{"compound": "CuAuSeS3", "space_group": "P21/m", "system": "(001) surface plane, S termination above Cu", "method": "r2SCAN", "surface energy σ [J m⁻²]": 0.2}
{"compound": "K4Mo2O6S2·3H2O", "space_group": "C2/c", "system": "(10-1) surface, ending in half a plane of O over half a plane of H, half a plane of O, O, H, half a plane of H, MoO, H, half a plane of O and K", "method": "r2SCAN", "surface energy σ [J m⁻²]": 0.3}